Simulation summary

With r2SCAN+D3(BJ), we obtain for ScIn2AuO6 (space group P-1) (remark: doubtful: it includes the strain energy of another functional's geometry) an energy of mixing from Sc3AuO6 and In3AuO6 in the P-1 structure of 26.01 meV/atom.

Calculations on Ta2CSeTe (space group Cm) with r2SCAN+D3(BJ) yield a volume of 18.2 Å³ per atom.

Calculations on Zn2GaAl3O8 (space group R-3m) with PBEsol yield a formation energy of -2.48 eV per atom.

With r2SCAN, we obtain for LuGa4N5 (space group I4/m) a hole mass (harmonic mean over directions) of 0.445 m_e.